DFT results

At the HSE06 level, hexagonal NiAgP (space group #187) shows an average DOS within approximately ±0.2 eV of the Fermi level of 0.480 states/eV per atom and a Fermi velocity averaged over the Fermi surface of 5.766 10⁵ m/s.
At the r2SCAN level, tetragonal Mg4RbSb3 (space group #123) (under 8 GPa pressure) (remark: without LO-TO splitting) shows a highest Γ-point phonon frequency of 317 cm⁻¹.
At the r2SCAN level, tetragonal GaZn2Ca3 (space group #123) ((100) biaxial strain, ε = +0.5%) shows a lattice constant c of 11.15 angstrom, a mass per unit volume of 3.625 g cm⁻³, an average nearest-neighbor distance of 3.163 angstrom, a distance from gallium to the closest atom in its first coordination shell of 3.169 angstrom, a longest Ga bond length in the first coordination shell of 3.169 angstrom and a lattice strain Δd/d0 of the (100) planes of -0.387 %.
According to PBEsol, hexagonal BeNaN (space group #194) (remark: doubtful) has an ε(0) of 9.5.
At the PBEsol level, tetragonal AlSr2O3H (space group #107) shows a conduction-band effective mass of 1.54 m_e.
At the r2SCAN+D3(BJ) level, monoclinic PtCl3I (space group #12) shows a ΔHf of -0.61 eV per atom.
At the PBEsol level, cubic Sn3Rh4Nb4Sb (space group #215) ((111) biaxial strain, ε = +0.5%) shows an atomic volume of 19.3 Å³/atom.
At the HSE12s level, trigonal Pt2HfS4Se2 (space group #164) shows a calculated energy gap of 1.20 eV.